DFT results

compound & symmetry & system & theory & remark & result \\
\hline
Ta2MoPt5 & No. 65 & - & PET-OMAD-S (machine-learned potential) & - & formation energy referenced to the Cmmm phases of Mo3Pt5 and Ta3Pt5 -105.2 meV per atom \\
(010)-oriented Ca2Pd2Bi surface & No. 15 & d_slab = 8.5 Å & PBEsol & - & surface energy σ 0.8 J m⁻² \\
Pd6CuAg3Sb2 & Cm & - & HSE06 & doubtful: it relaxed to a cell whose proportions differ from the given one's by over 8% & formation energy -0.4 eV/atom \\
HfTaC2 & No. 129 & - & PBEsol & - & volume per atom 12 Å³ per atom \\
(100)-oriented Zr2PtSi2 surface & No. 71 & d_slab = 7.6 Å & HSE12 & - & WF 4.1 eV \\
Y2HfP3 & I4/mmm & neutral Y vacancy, 30-atom cell & MS-PBEl & - & DOS within ~0.4 eV of EF 0.168 states/eV per atom \\
HfTa2Nb3N6 & No. 187 & - & N12 & - & DOS within ~0.4 eV of EF 0.235 states/eV per atom \\
(11-20)-oriented Cd4SnS4Se surface & No. 160 & d_slab = 7.8 Å & HSE06 & - & theoretical direct band gap 1.187 eV \\
SrMoO4 & P21/c & V substituting for Mo, 1 in 4 & r2SCAN & - & net spin magnetic moment per cell 1 μ_B; highest spin moment of any atom 0.643 μ_B \\
(11-20)-oriented LiBaInCl6 surface & No. 149 & d_slab = 13.1 Å & HISS & - & ionization potential (IP) 8.7 eV \\
SiO2 & Pnnm & N substituting for O (site 1 of 3), 3.12% N & r2SCAN+D4 & - & net spin magnetic moment per cell 1 μ_B; highest spin moment of any atom 0.611 μ_B \\
ZnGeO3 ilmenite & - & - & optB88-vdW & - & formation energy -1.7 eV/atom \\
Mn4Co4SiGe3 & No. 6 & - & PET-OMat-S (machine-learned potential) & - & polycrystalline shear modulus in the Voigt-Reuss-Hill approximation 63.93 GPa; Young's modulus (Voigt–Reuss–Hill average) 168.2 GPa; maximum zone-centre vibrational frequency of the computational cell 404.3 cm-1; formation energy referenced to the Pnma phases of MnCoSi and MnCoGe 1.568 meV per atom; Voigt-Reuss-Hill Poisson ratio ν_VRH 0.316; vL (polycrystal) 5.571 km/s \\
CaF2-type CoSi2 & - & rhenium replacing silicon (ReSi), site fraction 1/16 & r2SCAN+SOC & - & DOS within ~0.4 eV of EF 0.296 states/eV per atom \\
(11-20)-oriented KBaSb surface & No. 194 & d_slab = 11.9 Å & WC & doubtful: it includes the strain energy of another functional's geometry & surface energy σ 0.4 J m⁻² \\
(010)-oriented LaYCo2 surface & No. 38 & d_slab = 8.0 Å & HSE06 & - & DOS within ~0.2 eV of EF 0.358 states/eV per atom \\
Ta6CrGa & No. 200 & - & PBEsol & - & bulk modulus B 201 GPa \\
BaMg6Ag2Au2 & No. 38 & - & PET-OMAD-S (machine-learned potential) & - & polycrystalline shear modulus in the Voigt-Reuss-Hill approximation 21.75 GPa; Young's modulus (Voigt–Reuss–Hill average) 57.30 GPa; maximum zone-centre vibrational frequency of the computational cell 260.7 cm-1; formation energy referenced to the P-6m2 phases of BaMg6Ag4 and BaMg6Au4 -10.73 meV per atom; Voigt-Reuss-Hill Poisson ratio ν_VRH 0.317; vL (polycrystal) 3.620 km/s \\
Y2ZrPd9 & P4/mmm & In substituting for Pd (site 4 of 4), 1 in 18 & HSE06 & doubtful: it includes the strain energy of another functional's geometry & substitutional energy 0.7 eV \\
(001)-oriented Ni4Cu4Zn surface & No. 139 & d_slab = 7.1 Å & HSE06 & - & theoretical energy gap 0.0 eV \\
CaLa2CBi & No. 123 & boron replacing carbon (BC), 16.7% B doping & r2SCAN+SOC & - & DOS within ~0.4 eV of EF 0.512 states/eV per atom \\
L12 Fe3Pt & No. 221 & gold replacing platinum (AuPt), site fraction 1/8 & r2SCAN & - & substitutional energy 1.0 eV \\
ordered Hf0.75Ti0.25O2 & No. 215 & nitrogen replacing oxygen (NO) (3-fold site), site fraction 1/16 & TM & - & net spin magnetic moment per cell 1 μ_B; highest spin moment of any atom 0.491 μ_B \\
(100)-oriented SrCuZnGe2 surface & No. 129 & d_slab = 4.3 Å & HSE03 & doubtful & WF 3.7 eV \\